r2SCAN+rVV10 predicts that TaVCo3Cu [R3m] (remark: doubtful: the cells may be in different spin or electronic states, so their differences needn't come from the stated change) has a volume of 11.9 A^3/atom.

r2SCAN predicts that Mn13Co2 [C2/m] (remark: doubtful) has a ΔE_f of 0.03 eV per atom.

SevenNet-0 (machine-learned potential) predicts that Zr3IrCoNiAl3 [P-6] (+3.6% biaxial strain in the (0001) plane, other dimensions held) has an energy difference ΔE with respect to the unstrained lattice of 33.33 meV/atom and an average in-plane stress (tensile positive) of 8.374 GPa.

WC gives CaAuCd3 [I4mm] a N(E) within ~0.2 eV of E_F of 0.486 states/eV per atom.

r2SCAN gives Ru6Cd5P [Immm] (10 GPa) a volume of 15.1 A^3/atom.

r2SCAN predicts that Co3Ni5Si4 [P3m1] (on the lattice of Co3Ni5Ge4) has a N(E) within ~0.4 eV of E_F of 0.556 states/eV per atom, a degree of spin polarisation around E_F of -23.48 % and a largest atomic spin magnetic moment of 1.460 μ_B.

OFR2 gives Pt7Ge [Fm-3m] a volume of 15.1 A^3/atom.

HSE03 gives MnFe8Ni3 [Pmmm] a computed band-gap energy of 0.00 eV.

PET-MAD-S 1.6+D3(BJ) (machine-learned potential) gives LuClAt2 [R3m] an elastic modulus C11 of 37.71 GPa, an elastic modulus C12 of 55.03 GPa, an elastic modulus C13 of 8.33 GPa, an elastic modulus C33 of 24.05 GPa and an elastic modulus C44 of 7.07 GPa.

PBEsol gives ordered Hf3Te0.75S0.25 [P1] ((001)-plane biaxial strain: +2.4%) a N(E) within ~0.4 eV of E_F of 0.700 states/eV per atom, an energy difference ΔE with respect to the unstrained lattice of 16.43 meV/atom and an average in-plane stress (tensile positive) of 5.091 GPa.

OFR2 predicts that CoPdO3 [R3] (R3 site ordering, fraction of unlike pairs = 62%) (remark: doubtful: it includes the strain energy of another functional's geometry) has an energy relative to the ordered R-3 structure of 24.77 meV/atom.

PBEsol gives Sc5HfMn4 [P4/mmm] an elastic modulus C13 of 69.10 GPa, an elastic modulus C33 of 97.40 GPa, an elastic modulus C44 of 50.99 GPa, a largest atomic spin magnetic moment of 2.245 μ_B, a VRH Poisson's ratio of 0.316 and a longitudinal acoustic velocity (polycrystalline average) of 4.575 km s⁻¹.